Q: What does first-order quasi-harmonic phonons in HSE06 (with r2SCAN's k-mesh correction) give for magnesium germanium phosphide (I-42d)?
A: The HSE06 maximum directional coefficient of thermal expansion at 300 K is 6.6 10⁻⁶/K.

Task: estimate the first-order quasi-harmonic phonons in HSE06 (with r2SCAN's k-mesh correction) result for MgZr2O5 (Cmcm).
Answer: HSE06 maximum directional coefficient of thermal expansion at 300 K 8.5 10⁻⁶/K

Task: estimate the first-order quasi-harmonic phonons in HSE06 (with r2SCAN's k-mesh correction) result for chalcopyrite copper aluminum diselenide.
Answer: HSE06 maximum directional coefficient of thermal expansion at 300 K 11.8 10⁻⁶/K